Simulation summary

At the MACE-MPA-0 (machine-learned potential) level, CdSnO3 [C2/m] shows a mean atomic volume of 14.5 Å^3/atom.

According to r2SCAN, VCuBr₂F [P2/m, No. 10] (at 2.5 GPa) has a magnetic moment of 0.60 μB per atom.